crystal & space group & system & theory & remark & result \\
\hline
WSSe & - & sheet & DFT-PBEsol & - & lattice parameter a 3.208 Å; average nearest-neighbor distance 2.443 Å; thickness d from the bottommost to the topmost atom 3.243 Å; shortest bond length from Se to its first coordination sphere 2.520 Å; longest Se bond length in the first coordination shell 2.520 Å \\
Ba₃SrSn₄O₁₂ & Pmm2 & - & rigid-ion Morse (force field) & doubtful & cell volume per atom 14 Å3/atom \\